BLYP gives Eu3Sb4S9 (space group Pnma) (remark: it relaxed far from the starting structure) a net magnetic moment of 1.28 μB per atom.
MS2 predicts that fluorite-type AuGa2 has an isotropic shear modulus of 20.1 GPa, an isotropic Young's modulus of 56.0 GPa, an isotropic Poisson's ratio of 0.396, an elastic constant C11 of 107 GPa, an elastic constant C12 of 80.6 GPa and an elastic constant C13 of 80.6 GPa.